First-principles data

DFT-r2SCAN gives LiPrSn intermetallic in P63mc a percent expansion of the a axis for 1% volume expansion of 0.30 and a % change in c per 1% change in cell volume of 0.40.

r²SCAN+rVV10 gives cesium platinum selenide (CsPt2Se3) in R-3m a percent expansion of the a axis for 1% volume expansion of 0.14 and a % change in c per 1% change in cell volume of 0.71.

DFT-r2SCAN gives titanium gallium nitride (Ti6Ga2N) in P4/mmm a percent expansion of the a axis for 1% volume expansion of 0.29 and a % change in c per 1% change in cell volume of 0.42.

DFT-r2SCAN gives Ti4GeN3 in P63/mmc a percent expansion of the a axis for 1% volume expansion of 0.33 and a % change in c per 1% change in cell volume of 0.34.

DFT-r2SCAN predicts that calcium niobium oxide (CaNb4O11) in P6322 has a percent expansion of the a axis for 1% volume expansion of 0.37 and a % change in c per 1% change in cell volume of 0.27.

r²SCAN+rVV10 predicts that silver cadmium tin telluride (Ag2CdSnTe4) in I-42m has a percent expansion of the a axis for 1% volume expansion of 0.33 and a % change in c per 1% change in cell volume of 0.33.

DFT-r2SCAN predicts that Y3CuSiS7 in P63 has a percent expansion of the a axis for 1% volume expansion of 0.26 and a % change in c per 1% change in cell volume of 0.47.

DFT-r2SCAN gives Co8Ir in I4/mmm a percent expansion of the a axis for 1% volume expansion of 0.30 and a % change in c per 1% change in cell volume of 0.40.

DFT-r2SCAN predicts that lutetium bismuth oxide (LuBiO3) in Pnma has a percent expansion of the a axis for 1% volume expansion of 0.32, a percent change in lattice parameter b per 1% change in volume of 0.38 and a % change in c per 1% change in cell volume of 0.29.

DFT-r2SCAN predicts that calcium diazenide in I4/mmm has a percent expansion of the a axis for 1% volume expansion of 0.41 and a % change in c per 1% change in cell volume of 0.18.

r²SCAN+rVV10 gives Sb2OSeS in C2/m a percent expansion of the a axis for 1% volume expansion of 0.46, a percent change in lattice parameter b per 1% change in volume of 0.15 and a % change in c per 1% change in cell volume of 0.29.

DFT-r2SCAN predicts that palladium selenate in C2/c has a percent expansion of the a axis for 1% volume expansion of -0.40, a percent change in lattice parameter b per 1% change in volume of 1.70 and a % change in c per 1% change in cell volume of -0.23.